Computed values

| Formula | Symmetry | Case | Theory | Remark | Result |
|---|---|---|---|---|---|
| AgCdInSe₃ | Cm, No. 8 | Li replacing Cd, in the growth that favours it most | r²SCAN+rVV10 with HSE06 band edges | further charges may be stable | formation energy with Fermi level in mid gap 0.36 eV |
| TaON | C2/m, No. 12 | - | r²SCAN with HSE06 band edges | - | p type limit above valence band 2.48 eV; n type limit below conduction band 0.36 eV |
| fergusonite YNbO₄ (010) | - | terminated by 2 O, with Y beneath, from the bulk band edges | HSE06 | - | electron affinity 3.18 eV |
| CsRb₂SiF₇ | P4/mbm, No. 127 | neutral Cs monovacancy, Cs-rich | r2SCAN | - | formation energy 5.76 eV |
| HfSiTe₄ | Cmc2₁, No. 36 | - | HSE06 | - | calculated layer band gap 1.34 eV |
| α-LaB₃O₆ | - | B monovacancy, site 4e at 0 0.78 0.25 | HSE06 | further charges may be stable | transition level above valence band (+3/+1) 0.65 eV; transition level below conduction band (+3/+1) 6.74 eV; transition level above valence band (+1/-1) 1.76 eV; transition level below conduction band (+1/-1) 5.63 eV; transition level above valence band (-1/-3) 2.39 eV; transition level below conduction band (-1/-3) 5.00 eV |
| Y2ScCrS6 | P21/c | (111) surface, ending in S over 3 S | r2SCAN | - | filled surface states above valence top 0.44 eV; empty surface states below conduction bottom 0.13 eV; tensile surface stress averaged over directions 1.1 N/m |
| TiCrAlC | P6₃/mmc, No. 194 | random alloy | r2SCAN | - | formation energy -0.43 eV/atom |
| UTiSe₄ | P2/m, No. 10 | - | r²SCAN+rVV10 | - | net magnetic moment 0.33 μB/atom |
| IrIn₃ (011) | Pnma, No. 62 | In-terminated, with In and Ir beneath | r2SCAN | - | work function 4.19 eV |
| Mg4ZnSe5 | R3m | Mg vacancy, site 3a at 0 0 0.4, in the growth that favours it most | r²SCAN+rVV10 with HSE06 band edges | - | formation energy with Fermi level at valence band top (charge +2) 1.29 eV; formation energy with Fermi level at valence band top (charge -1) 3.20 eV; formation energy with Fermi level at valence band top (charge -2) 5.03 eV |
| Y₆Bi₅Se (131) | C2/m, No. 12 | Y₆Bi₅Se-terminated, with Y₆Bi₅Se beneath | r²SCAN+rVV10 | - | surface energy 0.66 J/m2 |